{"formula": "decomposition of surface-bound CH3NH2 to surface-bound CH3 and NH2 on silicon-terminated C54-TiSi2(111)", "xc": "rev-vdW-DF2", "C-N distance in the transition state (breaking bond) [Å]": 2.26, "magnitude of the transition state's imaginary frequency (rigid slab) [cm-1]": 488, "net Bader charge on the adsorbate in the transition state [e]": -0.46, "zero-point correction to the forward barrier [eV]": -0.17}
{"formula": "α-Bi2Rh", "case": "after r2SCAN structural relaxation, unit cell with b < a < c", "xc": "HSE06 + Boltzmann transport with a constant mean free path", "remark": "not checked against measurements", "transverse orbital magnetoresistance Δρ/ρ (averaged over three axes, with field times mean free path at 100 T nm) [%]": 2.6, "transverse orbital magnetoresistance Δρ/ρ (averaged over three axes, with field times mean free path at 1000 T nm) [%]": 130, "longitudinal orbital magnetoresistance Δρ/ρ (averaged over three axes, with field times mean free path at 100 T nm) [%]": 0.83, "longitudinal orbital magnetoresistance Δρ/ρ (averaged over three axes, with field times mean free path at 1000 T nm) [%]": 16}
{"formula": "low-density amorphous InGaZnO4 (5.53 g/cm³)", "case": "In atom (neighbours O at 2.07, 2.07, 2.15, 2.16 and 2.29 Å; nearest metal Ga at 2.91 Å; 2.43 Å from the defect) at an O vacancy (charge +1; the missing O was bonded to 3 In; nearest metals In at 2.1 Å, In at 2.3 Å, In at 2.4 Å, Ga at 3.6 Å and Zn at 3.7 Å)", "xc": "HSE06 on r2SCAN geometries", "remark": "not checked against measurements; a learned potential made the glass; this method's Ga and In couplings were 30 to 70% too small in two measured radicals; the isotropic part lacks core polarization; this form is never the stable one in HSE06", "isotropic ¹¹⁵In hyperfine coupling [MHz]": 119, "principal ¹¹⁵In hyperfine value (smallest in size) [MHz]": 114, "principal ¹¹⁵In hyperfine value (middle in size) [MHz]": 115, "principal ¹¹⁵In hyperfine value (largest in size) [MHz]": 128}
{"formula": "gas-phase dissociation AlMe2Br⁻ → AlMeBr⁻ + CH3", "xc": "ωB97M-V//ωB97X-D3(BJ)", "remark": "not checked against measurements", "dissociation energy at 0 K [eV]": 2.21}
{"formula": "second transition state in the aqueous cleavage of the Ti-N bond of Ti(OOH)(OH)2-NHTi(OH)3 (a cluster model of titanium nitride in peroxide) by HCl", "case": "3 further explicit waters, etchant at 1 mol/L, its parts already together, a path on which the metal first binds the new group; at this point: Ti-N breaks", "xc": "ωB97M-V/SMD//B3LYP-D4", "Ti-N Wiberg bond order (bond to the leaving group)": 0.05, "intrinsic atomic orbital charge on the central Ti [e]": 1.37, "intrinsic atomic orbital charge on the leaving N [e]": -0.89}
{"formula": "cubic SnAgLi2", "sg": "F-43m", "case": "relaxed using the r2SCAN functional", "xc": "r2SCAN", "product ρλ of resistivity and mean free path (constant mean free path) [×10⁻¹⁶ Ω m²]": 12.2}
{"formula": "one C atom on free-standing monolayer h-BN with a divacancy", "xc": "r2SCAN+rVV10", "remark": "barely checked against measurements", "binding energy (at its deepest site, against the free atom, positive if bound) [eV]": 9.32}
{"formula": "aqueous cleavage of the Si-O bond of Si(OSi(OH)3)2(OH)-OSi(OH)3 (a cluster model of SiO2) by water", "case": "associative mechanism, in pure water, 3 extra water molecules treated explicitly", "xc": "ωB97M-V/C-PCM//B3LYP-D4", "remark": "this method missed its lab check", "Gibbs energy barrier at 25 °C (largest rise from the reactants or any minimum reached first) [kJ/mol]": 84.3, "log10 of the Eyring rate per bond in s⁻¹ (25 °C, in pure water)": -2.0}
{"formula": "zincblende indium monophosphide", "case": "Si-for-P substitution (SiP), charge state -1", "xc": "r2SCAN", "displacement of Si from the lattice site [Å]": 0.00}
{"formula": "clean Si(100)-p(2×2) surface with asymmetric dimers", "case": "F atom (bonded to Si of the surface; F-surface Si 1.58 Å; one of 2 alike) of reacted NF3 (split into N (on Si) and 3 × F (on Si)), adsorbed at a surface density of 0.85 × 10¹⁴ per cm²", "xc": "PBEsol ΔSCF on r2SCAN+rVV10 geometries", "remark": "other products may be lower", "core-level F 1s binding energy (from the vacuum level of the adsorbate-free surface, calibrated to one measured line) [eV]": 691.17}
{"formula": "amorphous oxide of In and Zn in the atomic ratio 2:1", "case": "O atom (bonded to 3 In and 1 Zn; 3.99 Å from the defect) at interstitial H (charge -1; as H on metal; nearest metals In at 1.8 Å, In at 1.9 Å, Zn at 2.9 Å, In at 3.0 Å and Zn at 3.4 Å)", "xc": "LAK on r2SCAN geometries", "remark": "such values missed their lab check; a learned potential made the glass; usually not the lowest form at this charge; the sign means little, as η is near 1", "quadrupole coupling C_Q of ¹⁷O [MHz]": -2.52}
{"formula": "α-AlF3(01-12) at its fivefold-coordinated site", "case": "reaction AlBr2* + F* + HBr(g) → AlBr3* + HF(g) at a top Al atom (originally bonded to 5 F), 1.92 nm^2 surface supercell", "xc": "RPBE//r2SCAN+rVV10", "remark": "not checked against measurements; a state may be metastable", "reaction energy of the ligand's uptake [eV]": 0.71}
{"formula": "outward hopping of N at the Si termination of TaSi2(10-12)", "case": "1.0 N/nm², subsurface (≤ 2.15 Å deep) → surface, most stable site of each", "xc": "r2SCAN+rVV10 on rescaled rev-vdW-DF2 geometries", "remark": "not checked against measurements", "overall barrier (without zero-point energy) [eV]": 0.57}
{"formula": "Si-N bond breaking by acid hydrolysis (H3O⁺ in water, Si3N4 cluster model Si(OH)3-NHSiH3)", "case": "3 additional explicit water molecules, 1 M etchant, associative mechanism", "xc": "DLPNO-CCSD(T)/CBS//B3LYP-D4 plus ωB97M-V/SMD solvation", "remark": "this method missed its lab check; the change with temperature is unreliable; ωB97M-V's Si-N barriers are far below those from measured etch rates", "log10 of the Eyring rate per bond in s⁻¹ (80 °C, 1 mol/L of etchant)": 4.0, "log10 of the Eyring rate per bond in s⁻¹ (160 °C, 1 mol/L of etchant)": 3.6}
{"formula": "P–S pair (neutral atoms, isolated)", "case": "lowest state identified, spin-unrestricted SCF", "xc": "scalar-relativistic ωB97M-V", "remark": "unlike r2SCAN's", "net number of unpaired spins (0.5 Å apart)": 1}
{"formula": "monoclinic ordered Ga0.125Al0.875N", "sg": "Cm", "case": "Bi-for-Ga substitution (BiGa), ordered alloy", "xc": "DD-RSH-CAM", "remark": "spin-orbit coupling matters here, and is left out", "transition level above valence band (+2/+1) [eV]": 2.58, "transition level below conduction band (+2/+1) [eV]": 3.40, "transition level above valence band (+1/0) [eV]": 3.31, "transition level below conduction band (+1/0) [eV]": 2.68}
{"formula": "α-cristobalite SiO2(101) terminated by 4.9 non-geminal single silanol groups per nm²", "case": "reaction O-SiMe2(NMe2)* + H → O-SiMe2(NMeCH2)* + H2 (hydrogen abstraction by a radical; following O-H* + SiMe2(NMe2)2 → O-SiMe2(NMe2)* + HNMe2; the grafted Si is bonded to one O of the surface), periodic surface cell, 1.63 nm²", "xc": "ωB97M-V//r2SCAN+rVV10", "remark": "not checked against measurements", "adsorption energy before reaction (negative if bound) [eV]": 0.13, "reaction energy (from the separated reactants to the separated products) [eV]": -0.35, "reaction energy (from the separated reactants to the adsorbed products, before desorption) [eV]": -0.38, "desorption energy of the gaseous product [eV]": 0.03}
{"formula": "gas-phase reaction GeCl3(NHiPr) → GeHCl3 + HN=CMe2", "xc": "CCSD(T)//PBE0-D3(BJ)", "remark": "not checked against measurements", "activation enthalpy at 298 K (one step) [kJ/mol]": 273.5}
{"formula": "a-InGaZnO (In:Ga:Zn = 4:2:3)", "case": "In atom (bonded to 6 O at 2.09 to 2.42 Å), undefected host, quenched structure no. 3", "xc": "r2SCAN", "remark": "such values missed their lab check, which had only other elements; a learned potential made the glass", "quadrupole coupling C_Q of ¹¹⁵In [MHz]": 95, "field-gradient asymmetry η": 0.89}
{"formula": "orthorhombic zirconium(II) iodide", "sg": "Pmn2_1", "xc": "rev-vdW-DF2", "remark": "not checked against measurements", "formation energy (from solid Zr and I₂ gas) [eV per atom]": -1.19}
{"formula": "cubic yttrium sesquioxide", "case": "K-for-Y substitution (KY), Wyckoff 8a site, 6-fold coordinated by O, mean neighbour distance 2.28 Å", "xc": "r2SCAN with HSE06 band edges + a polaron self-interaction correction", "remark": "such peaks were too low in GaN", "emission peak if radiative (electron capture at charge -1) [eV]": 3.03}
{"formula": "rhombohedral GaCu2Sr", "sg": "R-3m", "case": "single-crystalline, specularity parameter p = 0, average over crystal orientations", "xc": "r2SCAN + a Boltzmann size-effect model", "remark": "not checked against measurements; its bulk resistivity comes from a calculation that missed its lab check", "square-wire resistivity at 295 K (5 nm wide) [μΩ cm]": 90.7, "square-wire resistivity at 295 K (10 nm wide) [μΩ cm]": 62.1, "square-wire resistivity at 295 K (20 nm wide) [μΩ cm]": 47.5, "square-wire resistivity at 295 K (50 nm wide) [μΩ cm]": 38.9}
{"formula": "gaseous Mo(CO)4(SMe2)⁺", "case": "doublet, cation of: tetracarbonyl(dimethyl sulfide)molybdenum", "xc": "ωB97X-D3(BJ)", "highest Hirshfeld spin population on one carbonyl ligand": 0.13, "Hirshfeld spin population on the dimethyl sulfide ligand": 0.07}
{"formula": "the aqueous cleavage of the Si-Si bond of SiH2(SiH3)-SiH3 (a cluster model of silicon) by HF2⁻ with NH4⁺", "case": "3 further explicit waters, etchant at 1 mol/L, its parts already together, associative path", "xc": "ωB97M-V/C-PCM//B3LYP-D4", "remark": "this method missed its lab check", "Gibbs energy of the reactant complex relative to the separated reactants (25 °C) [kJ/mol]": 36.2, "Gibbs energy of the first transition state relative to the separated reactants (Si-F forms and 2 H transfers, 25 °C) [kJ/mol]": 83.6, "Gibbs energy of the intermediate relative to the separated reactants (adduct, 25 °C) [kJ/mol]": 73.6, "Gibbs energy of the second transition state relative to the separated reactants (Si-Si breaks and H transfer, 25 °C) [kJ/mol]": 105.1, "Gibbs energy of the product complex relative to the separated reactants (25 °C) [kJ/mol]": -55.1}